Q: What does DFT (r2SCAN) give for a C dangling bond (backed by three Si, a C adatom over a second-layer C) with added H near the interface of nitrided SiO2 on the polar faces of 4H-SiC (0.4 Å into the amorphous SiO2 from interface 1, the Si face, (0001), of 4H-SiC against nitrided SiO2) (remark: one site in one model; one charge is only metastable; a lower structure may be missing; the defect moves or rebonds away from this site; the same calculation in HSE06 missed its lab check)?
A: The (+1/0) charge transition level above the VBM of 4H-SiC is -0.37 eV.